Calculated properties

time-dependent r2SCAN predicts that BaMnS2 (Pnma) has a main peak of electron energy loss by TDDFT of 23.6 eV. time-dependent r2SCAN gives Ce7O12 (R-3) a main peak of electron energy loss by TDDFT of 32.5 eV. time-dependent r2SCAN predicts that hexagonal MnPtGa (P63/mmc) has a main peak of electron energy loss by TDDFT of 21.7 eV. time-dependent r2SCAN gives Gd2PtAl6Si4 (R-3m) a main peak of electron energy loss by TDDFT of 16.1 eV. time-dependent r2SCAN predicts that rock-salt CaO (Fm-3m) has a main peak of electron energy loss by TDDFT of 37.2 eV. time-dependent r2SCAN predicts that 413 MAX phase AlTi4N3 has a main peak of electron energy loss by TDDFT of 16.6 eV. time-dependent r2SCAN predicts that Ag6OsCl12 (R-3, No. 148) has a main peak of electron energy loss by TDDFT of 22.7 eV. time-dependent r2SCAN gives NdIr2B2 (Fddd, No. 70) a main peak of electron energy loss by TDDFT of 31.1 eV. time-dependent r2SCAN predicts that CaCuSi2 (P21/m) has a main peak of electron energy loss by TDDFT of 15.9 eV. time-dependent r2SCAN predicts that CoSn-type iron monostannide has a main peak of electron energy loss by TDDFT of 16.3 eV. time-dependent LDA predicts that MAB phase manganese aluminum boride has a main peak of electron energy loss by TDDFT of 22.8 eV. time-dependent r2SCAN predicts that NbO(AsO4) (P4/n) has a main peak of electron energy loss by TDDFT of 24.9 eV. time-dependent r2SCAN predicts that Ti3WC4 (R-3m, No. 166) has a main peak of electron energy loss by TDDFT of 24.5 eV. time-dependent r2SCAN gives MnPd2As (Fm-3m, No. 225) a main peak of electron energy loss by TDDFT of 22.7 eV. time-dependent r2SCAN predicts that U2RuC2 (I4/mmm, No. 139) has a main peak of electron energy loss by TDDFT of 34.7 eV. time-dependent r2SCAN gives Co19Si8B4 (C2, No. 5) a main peak of electron energy loss by TDDFT of 24.0 eV. time-dependent r2SCAN gives Y2RuO6 (P21/c) a main peak of electron energy loss by TDDFT of 36.2 eV. time-dependent r2SCAN gives hcp Hf (P63/mmc) a main peak of electron energy loss by TDDFT of 18.1 eV. time-dependent r2SCAN gives HfNbC2 (R-3m, No. 166) a main peak of electron energy loss by TDDFT of 23.4 eV. time-dependent r2SCAN gives Heusler Ru2CrGe a main peak of electron energy loss by TDDFT of 25.8 eV. time-dependent r2SCAN gives Cr3BO6 (Pnma) a main peak of electron energy loss by TDDFT of 27.4 eV. time-dependent r2SCAN gives MgIrBr6 (C2, No. 5) a main peak of electron energy loss by TDDFT of 20.7 eV. time-dependent r2SCAN gives CuCo4S8 (F-43m, No. 216) a main peak of electron energy loss by TDDFT of 23.2 eV. time-dependent r2SCAN gives GaAlP2 (P-4m2, No. 115) a main peak of electron energy loss by TDDFT of 16.6 eV. time-dependent LDA predicts that RuO2 (P42/mnm) has a main peak of electron energy loss by TDDFT of 30.5 eV. time-dependent r2SCAN gives Heusler Ni2MnSi a main peak of electron energy loss by TDDFT of 22.1 eV. time-dependent r2SCAN predicts that kagome Fe3Sn2 (R-3m) has a main peak of electron energy loss by TDDFT of 16.7 eV. time-dependent r2SCAN gives IrV3O9 (C2/c) a main peak of electron energy loss by TDDFT of 18.6 eV. time-dependent r2SCAN gives FeSi4P4 (P1, No. 1) a main peak of electron energy loss by TDDFT of 19.8 eV. time-dependent r2SCAN gives SmFe4Al8 (I4/mmm) a main peak of electron energy loss by TDDFT of 17.2 eV. time-dependent r2SCAN predicts that Ca3AuN (Pm-3m, No. 221) has a main peak of electron energy loss by TDDFT of 11.9 eV. time-dependent r2SCAN predicts that MgV4Se8 (F-43m, No. 216) has a main peak of electron energy loss by TDDFT of 19.9 eV.